Simulation summary

TaIr3 on 4H-SiC(000-1) by r2SCAN => interfacial energy σ 1.52 J m⁻²
diamond(110) contacted by Ni$_{2}$Si by r2SCAN => interfacial energy σ 4.33 J m⁻²
Pt2Si on Si(001), with segregated W by r2SCAN => interfacial energy σ 0.85 J m⁻²
Si(111) contacted by ZrSi, with B segregation by r2SCAN => interfacial energy σ 0.97 J m⁻²
3C-SiC(110) contacted by ScP by r2SCAN => interfacial energy σ 2.64 J m⁻²
O-terminated diamond(110) contacted by Pt by r2SCAN => interfacial energy σ 3.40 J m⁻²
Au2Pb on 4H-SiC(000-1) by r2SCAN => interfacial energy σ 1.17 J m⁻²
c-BN(001) contacted by Co by r2SCAN => interfacial energy σ 5.38 J m⁻²
3C-SiC(110) contacted by Ta$_{2}$Si by r2SCAN => interfacial energy σ 2.79 J m⁻²
Si(100) contacted by Ta$_{2}$Si, with Ge segregation by r2SCAN => interfacial energy σ 1.48 J m⁻²
diamond(110) contacted by NiP by r2SCAN => interfacial energy σ 3.22 J m⁻²
InP(110) contacted by NiAl by r2SCAN => interfacial energy σ 1.23 J m⁻²
diamond(110) contacted by FeGe by r2SCAN => interfacial energy σ 3.76 J m⁻²
PtBi2 on AlN(000-1) by r2SCAN => interfacial energy σ 2.28 J m⁻²
Ge(110) contacted by Zr$_{5}$Pb$_{3}$ by r2SCAN => interfacial energy σ -0.84 J m⁻²
CdS(000$\bar{1}$) contacted by Ta by r2SCAN => interfacial energy σ -0.41 J m⁻²